Computed values

Task: estimate the PBEsol+SOC result for MnGe2 (I4/mmm).
Answer: density of states N(E) averaged over approximately E_F ± 0.2 eV 0.398 states/eV per atom, highest spin moment of any atom 1.134 μ_B and maximum on-site orbital magnetic moment (absolute value) 0.011 μ_B